First-principles data

Ca2Zr5O12 (P1) by DFT-PBE → density 4.93 g/cm3, cohesive energy 7.15 eV/atom